Simulation summary

Calculations on Si2C3 [R3m, no. 160] with SCAN yield a computed E_g of 0.00 eV. Calculations on PtWS4 [P2/m, no. 10] with LDA (VWN) yield a computed E_g of 0.00 eV. With r2SCAN, we obtain for Ir2Pt2GeSi3 [Pm] (+2% biaxial strain in the (001) plane) a computed E_g of 0.00 eV. With PBE+D3(BJ), we obtain for NbW3Se8 [Pmm2] (-1% uniaxial strain along [100]) a computed E_g of 0.00 eV.